| compound | system | functional | remark | result |
|---|---|---|---|---|
| monoclinic hafnium oxide | silicon on the hafnium site next to titanium on the hafnium site, charge +1, spin 1/2, about C1 symmetry, nucleus: Hf with 7 O at 2.05 to 2.23 Å, 3.71 Å from the atom with the most spin | HSE06 | a lower, rearranged state exists | spin-up minus spin-down electron count in the atom's Voronoi cell -0.004 electrons; d contribution to the site's PAW-sphere spin magnetisation -0.004 electrons |
| 4H-silicon carbide | beryllium on the silicon site next to beryllium on the silicon site, 4H polytype, charge -1, spin 1/2, on the hexagonal site of Si and the hexagonal site of Si, about C1 symmetry, nucleus: C with 4 Si at 1.88 to 1.93 Å, 2.96 Å from the atom with the most spin | r²SCAN on HSE06 geometries | - | spin-up minus spin-down electron count in the atom's Voronoi cell 0.066 electrons |